First-principles data

formula; symmetry; system; method; strain energy [meV per atom]; average of the two in-plane principal stresses (tension taken as positive) [GPa]
NbWCo₆; P6̄m2; -1.2% isotropic strain within the (0001) plane; MACE-MPA-0 (machine-learned potential); 5.336; -6.107
Hg₂ZnTe₃; Imm2; +1.5% isotropic strain within the (010) plane; PET-OMAD-S+D3(BJ) (machine-learned potential); 3.125; 1.083